DFT results

Compound, Space group, System, Method, Result
aluminum vanadium oxide (Al₂VO₅), Cmcm, "double counting: following, bands: pbesol, kelvin: 600", PBEsol+DMFT at 600 K, "DMFT magnetic-ion character of the band-edge states (lesser of the two edge values, 0 if there is no gap or a broad band defines it) 82 %"
Zr16C, P-3m1, no spin, r²SCAN, density 6.37 g/cm³; cohesive energy per atom 5.89 eV/atom; DOS(EF) 0.627 per eV per atom